First-principles data

r2SCAN meta-GGA gives monoclinic NiSi$_3$P$_3$ (P2$_1$) a D$_{calc}$ of 3.52 g/cm³.

r2SCAN shifted to the HSE06 gap + SOC gives cubic Cs$_2$HfAt$_6$ (Fm$\bar{3}$m) a long-wavelength refractive index of 2.32, an optical permittivity ε$_{opt}$ of 5.40, an index of refraction at 589 nm of 2.95, a threshold energy for direct absorption of 1 per micrometer of 1.93 eV, a calculated absorption threshold measured from the band-gap energy of 0.01 eV and a threshold energy for direct absorption of 10 per micrometer of 2.20 eV.

r2SCAN meta-GGA gives orthorhombic CaZn$_3$O$_4$ (Amm2) a hole mass along the a-axis of 1.7 m0, an effective hole mass along the crystallographic c axis of 2.2 m0 and an effective mass of holes in the b direction of 3.5 m0.

r2SCAN meta-GGA predicts that hexagonal Mg$_6$NiAg$_2$ (P$\bar{6}$2m) has a shear modulus G of 24.9 GPa, a Young's modulus of elasticity of 65.5 GPa, a negative ratio of transverse to axial strain of 0.31, a D$_{calc}$ of 4.18 g/cm³, a B of 58.1 GPa and a universal elastic anisotropy (A$_U$) of 0.58.

r2SCAN meta-GGA gives ZnZr6N3 (P21/m) an average Bader volume of Zn of 24.4 Å3, an average Bader volume of Zr of 16.4 Å3 and an average Bader volume of N of 12.4 Å3.

r2SCAN meta-GGA predicts that trigonal RuRh$_2$Pd$_2$ (P$\bar{3}$m1) has a real permittivity ε′ at 633 nm of -31 and an optical dielectric constant (imaginary part, 633 nm) of 28.

r2SCAN meta-GGA gives rhombohedral Sc$_4$NiRu$_2$Sn (R$\bar{3}$m) a formation enthalpy of -0.57 eV per atom.

r2SCAN+rVV10 gives monoclinic LaInBi$_3$ (P2$_1$/m) a real permittivity ε′ at 633 nm of -2.1 and an optical dielectric constant (imaginary part, 633 nm) of 29.

r2SCAN meta-GGA gives tetragonal La$_4$IrAg$_3$ (P4/mmm) a DOS(E$_F$) of 0.85 per eV per atom.

r2SCAN meta-GGA gives monoclinic NiIrZn (C2/m) a width of the hyperbolic frequency range of 0.00 eV and an average interband dielectric loss factor ε″ over the 800–2500 nm band of 57.

r2SCAN meta-GGA predicts that cubic Nb$_6$FeNi (Pm$\bar{3}$) (remark: metallic, and in good metals electrons carry most of the heat) has a ratio of bulk to shear moduli (K/G) of 2.29, a longitudinal sound velocity of 5.82 km/s, a shear wave velocity of 3.06 km/s, an average sound velocity of 3.42 km/s, a θ$_D$ of 400 K and a minimum lattice thermal conductivity κ$_{min}$ of 1.0 W m⁻¹ K⁻¹.

r2SCAN+rVV10 gives orthorhombic ZrSeCl (Pmmn) a formation enthalpy of -1.82 eV per atom.

r2SCAN+rVV10 predicts that monoclinic Rb$_3$Y$_2$InS$_6$ (C2/m) has an electron effective mass m$_n$* (density of states) of 2.9 m0, a 300 K effective density of conduction-band states N$_C$ of 1.2e+20 per cm³, an energy separation to the next conduction band of 0.83 eV, an effective mass (holes) of 1.7 m0, a valence-band density-of-states effective mass of 2.6 m0 and an effective valence band density of states (300 K) of 1e+20 per cm³.

HSE06 hybrid DFT predicts that Sr4Bi2O (P21/m) has a calculated lowest direct bandgap of 0.57 eV, a calculated SOC-corrected band gap of 0.13 eV and a calculated lowest direct bandgap including spin-orbit interaction of 0.13 eV.

r2SCAN meta-GGA predicts that Mg2AgZn3 (R-3m) (remark: metallic, and in good metals electrons carry most of the heat) has a ratio of bulk to shear moduli (K/G) of 1.57, a longitudinal sound velocity of 5.03 km/s, a shear wave velocity of 2.95 km/s, an average sound velocity of 3.27 km/s, a θ$_D$ of 381 K and a minimum lattice thermal conductivity κ$_{min}$ of 0.93 W m⁻¹ K⁻¹.

r2SCAN meta-GGA predicts that rhombohedral BaNiRh$_2$ (R$\bar{3}$m) has an average Bader volume of Ba of 28.6 Å3, an average Bader volume of Ni of 17.6 Å3 and an average Bader volume of Rh of 21.7 Å3.